Simulation summary

Formula	Symmetry	Case	Functional	Remark	Result
YAu2Al2	I4/mmm	(100) surface, 10.2 Å film	rVV10	doubtful	average DOS within approximately ±0.2 eV of the Fermi level 0.610 states/eV per atom
(100) NiAlNO surface	P4/nmm, No. 129	d_slab = 3.5 Å	DFT-PBEsol	-	surface formation energy 0.78 J/m^2
BaIr2BAs	I4mm	(100) surface, 9.9 Å film	r²SCAN+SOC	doubtful: it includes the strain energy of another functional's geometry	surface formation energy 1.24 J/m^2
HfV6P4	P-6m2, No. 187	Va_V (q = 0) center (11-fold site), pure-element reservoirs, 33-atom supercell	MACE-MPA-0 (machine-learned potential)	-	energy of formation 2.13 eV